DFT results

Task: estimate the r2SCAN+D3(BJ)-ATM result for a neutral Se vacancy (VSe) (3-fold site) in Cs2SrSn2Se4 (C2/m, no. 12) (27-atom cell, chemical potentials of the pure elements).
Answer: defect formation enthalpy ΔHf 2.75 eV

Task: estimate the r2SCAN result for a neutral Ge vacancy (VGe) (next to 3 Co and 6 Mn) in MnCoGe (P31m, no. 157) (27-atom cell, chemical potentials of the pure elements) (remark: doubtful: it relaxed to a cell whose proportions differ from the given one's by over 8%).
Answer: defect formation enthalpy ΔHf 1.45 eV

Q: What does PBEsol give for a neutral Se vacancy (site 3 of 3) in Sc6PtSe5 (C2/m) (36-atom cell, from the pure elements)?
A: The defect formation enthalpy ΔHf is 4.22 eV.

Q: What does PBEsol give for a neutral In-on-Mg antisite in Mg2InGa (P4/mmm) (32-atom cell, from the pure elements)?
A: The defect formation enthalpy ΔHf is 0.31 eV.